- RuCo4 (I4/m): rVV10+SOC electronic DOS in a window of about ±0.2 eV centered on the Fermi energy 1.437 states/eV per atom, maximum spin magnetic moment on a single atom 0.834 Bohr magnetons, largest magnitude of the atomic orbital moment μL 0.035 Bohr magnetons
- GaIn2P2As (Cm, monoclinic): DFT (r2SCAN) hole effective mass mh* harmonically averaged over directions 0.147 m_0